Calculated properties

At the r²SCAN level, Ca in solid solution in IrSi (Pnma, No. 62) (rich limits set by the pure elements or spontaneous vacancies, ignoring other compounds) (remark: this method missed its lab check; may not be converged with the cell's size; this route is in doubt) shows an equilibrium activation energy for diffusion by the Si vacancy mechanism, relative to its most stable site (Ir-rich limit) of 2.44 eV and an activation energy for Si-vacancy-mediated diffusion at equilibrium under Si-rich conditions, referenced to the most stable site of 6.19 eV.
According to optB86b-vdW on r²SCAN geometries, Ca in solid solution in TiSi2 (Cmcm, No. 63) (rich limits set by the pure elements or spontaneous vacancies, ignoring other compounds) (remark: the same calculation in r2SCAN missed its lab check) has an equilibrium activation energy for diffusion by the Si vacancy mechanism, relative to its most stable site (Ti-rich limit) of 0.37 eV and an activation energy for Si-vacancy-mediated diffusion at equilibrium under Si-rich conditions, referenced to the most stable site of 3.17 eV.
According to RPBE on r²SCAN geometries, Cd in solid solution in RhSi (Pnma, No. 62) (rich limits set by the pure elements or spontaneous vacancies, ignoring other compounds) (remark: the same calculation in r2SCAN missed its lab check) has an equilibrium activation energy for diffusion by the Si vacancy mechanism, relative to its most stable site (Rh-rich limit) of 1.86 eV and an activation energy for Si-vacancy-mediated diffusion at equilibrium under Si-rich conditions, referenced to the most stable site of 4.87 eV.
At the RPBE on r²SCAN geometries level, Na in solid solution in RuSi (Pm-3m, No. 221) (rich limits set by the pure elements or spontaneous vacancies, ignoring other compounds) (remark: the same calculation in r2SCAN missed its lab check; may not be converged with the cell's size; this route is in doubt) shows an equilibrium activation energy for diffusion by the Si vacancy mechanism, relative to its most stable site (Ru-rich limit) of 2.36 eV and an activation energy for Si-vacancy-mediated diffusion at equilibrium under Si-rich conditions, referenced to the most stable site of 2.83 eV.